Crystal, Symmetry, Case, Method, Remark, Result
(01-12) Ca2Zr7O16 surface, R-3, "outermost layer O, subsurface O and Zr, from the bulk band edges", DFT-r2SCAN, -, electron affinity 1.82 eV
BaZnAsF, P4/nmm, C dopant on an As site, r²SCAN with HSE06 band edges, further charges may be stable, unpaired electrons (charge 0) 1; unpaired electrons (charge -1) 0.00
zinc-blende Si0.5Ge0.5, -, "complex of a P dopant on a Ge site and a vacant Ge site, compositionally ordered alloy", DFT-HSE06, P_Ge–v_Ge(+1) can rearrange into a lower defect; P_Ge–v_Ge can rearrange into a lower defect; v_Ge(0) can rearrange into a lower defect, binding energy (positive if they attract) (Fermi level at the valence band's top) 0.14 eV
(100) Sr2MgAu4Al3 surface, P-4m2, "outermost layer SrMgAu2Al, subsurface SrAu2Al2", DFT-r2SCAN, -, work function 3.56 eV
hexagonal La2O3, -, complex of a Ge dopant on a La site and a Zr dopant on a La site, DFT-HSE06, -, metastable transition level above valence band (+2/+1) 3.96 eV; metastable transition level below conduction band (+2/+1) 1.35 eV; metastable transition level above valence band (-1/-2) 4.23 eV; metastable transition level below conduction band (-1/-2) 1.08 eV
CsNO2, P3_121, "vacant O site, reservoirs: phases into which the host would decompose", r²SCAN with HSE06 band edges, -, formation energy with Fermi level at valence band top (charge +1) -0.66 eV; formation energy with Fermi level at valence band top (charge 0) 0.99 eV
InGaZnO4, P2/m, "complex of a N dopant on an O site and a W dopant on an In site, compositionally ordered alloy", DFT-HSE06, -, binding energy (positive if they attract) (Fermi level at the conduction band's bottom) 0.97 eV; binding energy (positive if they attract) (between neutral defects) 1.83 eV
Au2Sb3Xe2F19, P-1, "(01-1) surface, ending in half a plane of F over F, half a plane of F and Sb", r²SCAN+rVV10, -, tensile surface stress averaged over directions 0.2 N/m
RbCuO2, Cmcm, "(110) surface, ending in Rb over 2 O", DFT-r2SCAN, -, surface energy 0.21 J/m2
Nb2WSe2S4, Cm, -, r²SCAN+rVV10, -, exfoliation energy 23.9 meV/Å²; exfoliation energy 76 meV/atom; exfoliation energy from a better stacking 24.5 meV/Å²; layer states at Fermi level 0.61 per eV per atom; layer step in vacuum level 0.23 eV
rock-salt PbSe, Fm-3m, vacant Pb site, r²SCAN+rVV10 with HSE06 band edges, -, transition level above valence band (0/-1) 0.00 eV; transition level below conduction band (0/-1) 0.72 eV; transition level above valence band (-1/-2) 0.00 eV; transition level below conduction band (-1/-2) 0.72 eV
(101) Sr2ZnO3 surface, Pnma, "outermost layer Zn, subsurface O, from the bulk band edges", DFT-HSE06, -, electron affinity 1.40 eV